Computed values

Within SCAN, cubic Laves phase LaPt₂ is found to have a formation energy of -1.3 eV per atom. Within BLYP, lutetium monosilicide (LuSi) (Cmcm) is found to have a formation energy of -0.6 eV per atom. Experiment gives SiB6 (phase not stated) a formation enthalpy of -0.173 eV/atom. Within rVV10, cubic silicon hexaboride is found to have a formation energy of 0.4 eV per atom. Within vdW-DF-cx, cobalt phosphorus trisulfide (CoPS₃) (C2/m) is found to have a formation energy of -0.3 eV per atom.